Y4Te5 (#87) (face: (0 0 1)) was studied in r²SCAN, where its weighted surface energy of the Wulff shape equals 0.41 J/m^2, its fractional area of the dominant set of symmetry-equivalent faces on the Wulff polyhedron equals 62 %, its flatness of the Wulff construction equals 1.2, its elongation of the equilibrium crystal habit equals 1, its sphericity of the Wulff shape equals 0.80 and its energy of formation of a 5 nm nanocrystal equals -1.529 eV atom⁻¹.
Within r2SCAN+rVV10, alpha-arsenic triselenide is found to have a weighted surface energy of the Wulff shape of 0.33 J/m^2, a fractional area of the dominant set of symmetry-equivalent faces on the Wulff polyhedron of 52 %, a flatness of the Wulff construction of 2.17, an elongation of the equilibrium crystal habit of 1.43, a sphericity of the Wulff shape of 0.78 and an energy of formation of a 5 nm nanocrystal of -0.055 eV atom⁻¹.
Ti28N33 (#69) was studied in r²SCAN, where its weighted surface energy of the Wulff shape equals 1.12 J/m^2, its fractional area of the dominant set of symmetry-equivalent faces on the Wulff polyhedron equals 40 %, its flatness of the Wulff construction equals 1.28, its elongation of the equilibrium crystal habit equals 1.11, its sphericity of the Wulff shape equals 0.80 and its energy of formation of a 5 nm nanocrystal equals -1.680 eV atom⁻¹.
Ru4GaGe3 (#229) was studied in r²SCAN, where its weighted surface energy of the Wulff shape equals 1.58 J/m^2, its flatness of the Wulff construction equals 1, its elongation of the equilibrium crystal habit equals 1, its sphericity of the Wulff shape equals 0.93 and its energy of formation of a 5 nm nanocrystal equals -0.095 eV atom⁻¹.
Within r²SCAN, Pb3Y4O12 (#2) is found to have a weighted surface energy of the Wulff shape of 0.95 J/m^2, a fractional area of the dominant set of symmetry-equivalent faces on the Wulff polyhedron of 27 %, a flatness of the Wulff construction of 1.04, an elongation of the equilibrium crystal habit of 1.11, a sphericity of the Wulff shape of 0.88 and an energy of formation of a 5 nm nanocrystal of -2.429 eV atom⁻¹.
Ca2LaCu4 (#166) was studied in r2SCAN+rVV10, where its weighted surface energy of the Wulff shape equals 0.72 J/m^2, its fractional area of the dominant set of symmetry-equivalent faces on the Wulff polyhedron equals 47 %, its flatness of the Wulff construction equals 2.48, its elongation of the equilibrium crystal habit equals 1, its sphericity of the Wulff shape equals 0.83 and its energy of formation of a 5 nm nanocrystal equals 0.052 eV atom⁻¹.
Within r2SCAN+rVV10, Cs2RbBi2Ta3O12 (C2/m) is found to have a weighted surface energy of the Wulff shape of 0.22 J/m^2, a fractional area of the dominant set of symmetry-equivalent faces on the Wulff polyhedron of 72 %, a flatness of the Wulff construction of 5.51, an elongation of the equilibrium crystal habit of 1.06, a sphericity of the Wulff shape of 0.57 and an energy of formation of a 5 nm nanocrystal of -2.382 eV atom⁻¹.
Within r2SCAN+rVV10, CdIn6SnP8 (#216) is found to have a weighted surface energy of the Wulff shape of 0.82 J/m^2, a fractional area of the dominant set of symmetry-equivalent faces on the Wulff polyhedron of 91 %, a flatness of the Wulff construction of 1, an elongation of the equilibrium crystal habit of 1, a sphericity of the Wulff shape of 0.92 and an energy of formation of a 5 nm nanocrystal of -0.110 eV atom⁻¹.
Within r²SCAN, CaFe2Ni3 (#191) is found to have a weighted surface energy of the Wulff shape of 1.82 J/m^2, a fractional area of the dominant set of symmetry-equivalent faces on the Wulff polyhedron of 29 %, a flatness of the Wulff construction of 1, an elongation of the equilibrium crystal habit of 1.16, a sphericity of the Wulff shape of 0.97 and an energy of formation of a 5 nm nanocrystal of 0.124 eV atom⁻¹.
Within r2SCAN+rVV10, K2CaSi4O10 (#2) is found to have a weighted surface energy of the Wulff shape of 0.99 J/m^2, a fractional area of the dominant set of symmetry-equivalent faces on the Wulff polyhedron of 24 %, a flatness of the Wulff construction of 1.38, an elongation of the equilibrium crystal habit of 1.13, a sphericity of the Wulff shape of 0.90 and an energy of formation of a 5 nm nanocrystal of -2.874 eV atom⁻¹.
germanium dioxide (GeO2) (#60) was studied in r²SCAN, where its weighted surface energy of the Wulff shape equals 1.40 J/m^2, its fractional area of the dominant set of symmetry-equivalent faces on the Wulff polyhedron equals 25 %, its flatness of the Wulff construction equals 1.02, its elongation of the equilibrium crystal habit equals 1.24, its sphericity of the Wulff shape equals 0.94 and its energy of formation of a 5 nm nanocrystal equals -1.689 eV atom⁻¹.
Within r²SCAN, UB6O12 (#148) is found to have a weighted surface energy of the Wulff shape of 0.42 J/m^2, a fractional area of the dominant set of symmetry-equivalent faces on the Wulff polyhedron of 52 %, a flatness of the Wulff construction of 1.16, an elongation of the equilibrium crystal habit of 1, a sphericity of the Wulff shape of 0.90 and an energy of formation of a 5 nm nanocrystal of -2.590 eV atom⁻¹.
Cu3In (#221) was studied in r²SCAN, where its weighted surface energy of the Wulff shape equals 1.06 J/m^2, its fractional area of the dominant set of symmetry-equivalent faces on the Wulff polyhedron equals 61 %, its flatness of the Wulff construction equals 1, its elongation of the equilibrium crystal habit equals 1, its sphericity of the Wulff shape equals 0.93 and its energy of formation of a 5 nm nanocrystal equals 0.138 eV atom⁻¹.
Within r²SCAN, Fe4NiSb4 (#87) is found to have a weighted surface energy of the Wulff shape of 0.48 J/m^2, a fractional area of the dominant set of symmetry-equivalent faces on the Wulff polyhedron of 78 %, a flatness of the Wulff construction of 1, an elongation of the equilibrium crystal habit of 2.77, a sphericity of the Wulff shape of 0.77 and an energy of formation of a 5 nm nanocrystal of 0.151 eV atom⁻¹.
MnTiO4 (#84) was studied in r2SCAN+U, where its weighted surface energy of the Wulff shape equals 0.86 J/m^2, its fractional area of the dominant set of symmetry-equivalent faces on the Wulff polyhedron equals 48 %, its flatness of the Wulff construction equals 1, its elongation of the equilibrium crystal habit equals 1.76, its sphericity of the Wulff shape equals 0.89 and its energy of formation of a 5 nm nanocrystal equals -2.428 eV atom⁻¹.
RbTa22Nb4S4 (P4/mmm) was studied in r²SCAN, where its weighted surface energy of the Wulff shape equals 0.69 J/m^2, its fractional area of the dominant set of symmetry-equivalent faces on the Wulff polyhedron equals 77 %, its flatness of the Wulff construction equals 6.31, its elongation of the equilibrium crystal habit equals 1, its sphericity of the Wulff shape equals 0.55 and its energy of formation of a 5 nm nanocrystal equals -0.157 eV atom⁻¹.
KSr4Hf3Ti2ON9 (#129) was studied in r²SCAN, where its weighted surface energy of the Wulff shape equals 0.60 J/m^2, its fractional area of the dominant set of symmetry-equivalent faces on the Wulff polyhedron equals 68 %, its flatness of the Wulff construction equals 4.08, its elongation of the equilibrium crystal habit equals 1, its sphericity of the Wulff shape equals 0.65 and its energy of formation of a 5 nm nanocrystal equals -1.615 eV atom⁻¹.
ThRu3 (#166) was studied in r²SCAN, where its weighted surface energy of the Wulff shape equals 1.98 J/m^2, its fractional area of the dominant set of symmetry-equivalent faces on the Wulff polyhedron equals 18 %, its flatness of the Wulff construction equals 1.05, its elongation of the equilibrium crystal habit equals 1, its sphericity of the Wulff shape equals 0.97 and its energy of formation of a 5 nm nanocrystal equals 0.089 eV atom⁻¹.
Hf3ZrC3N (Pm-3m) was studied in r²SCAN, where its weighted surface energy of the Wulff shape equals 1.73 J/m^2, its fractional area of the dominant set of symmetry-equivalent faces on the Wulff polyhedron equals 100 %, its flatness of the Wulff construction equals 1, its elongation of the equilibrium crystal habit equals 1, its sphericity of the Wulff shape equals 0.81 and its energy of formation of a 5 nm nanocrystal equals -1.121 eV atom⁻¹.
Within r2SCAN+D4, pilsenite (Bi4Te3) (R-3m) is found to have a weighted surface energy of the Wulff shape of 0.31 J/m^2, a fractional area of the dominant set of symmetry-equivalent faces on the Wulff polyhedron of 45 %, a flatness of the Wulff construction of 2.24, an elongation of the equilibrium crystal habit of 1, a sphericity of the Wulff shape of 0.82 and an energy of formation of a 5 nm nanocrystal of -0.102 eV atom⁻¹.
Cs2Rb2Ge4Ta2O15 (#5) was studied in r²SCAN, where its weighted surface energy of the Wulff shape equals 0.37 J/m^2, its fractional area of the dominant set of symmetry-equivalent faces on the Wulff polyhedron equals 71 % and its flatness of the Wulff construction equals 4.47.
ZrSiSe (P4/nmm) was studied in r2SCAN+rVV10, where its weighted surface energy of the Wulff shape equals 0.80 J/m^2, its fractional area of the dominant set of symmetry-equivalent faces on the Wulff polyhedron equals 65 %, its flatness of the Wulff construction equals 3.86, its elongation of the equilibrium crystal habit equals 1, its sphericity of the Wulff shape equals 0.69 and its energy of formation of a 5 nm nanocrystal equals -1.076 eV atom⁻¹.
Within r2SCAN+rVV10, Na2Zr3As3S2 (#139) (face: (0 0 1)) is found to have a weighted surface energy of the Wulff shape of 0.50 J/m^2, a fractional area of the dominant set of symmetry-equivalent faces on the Wulff polyhedron of 49 %, a flatness of the Wulff construction of 2.03, an elongation of the equilibrium crystal habit of 1, a sphericity of the Wulff shape of 0.78 and an energy of formation of a 5 nm nanocrystal of -1.240 eV atom⁻¹.
Within r²SCAN, Zr3Be2Pb2Si2 (#164) is found to have a weighted surface energy of the Wulff shape of 1.02 J/m^2, a fractional area of the dominant set of symmetry-equivalent faces on the Wulff polyhedron of 53 %, a flatness of the Wulff construction of 2.33, an elongation of the equilibrium crystal habit of 1, a sphericity of the Wulff shape of 0.81 and an energy of formation of a 5 nm nanocrystal of -0.357 eV atom⁻¹.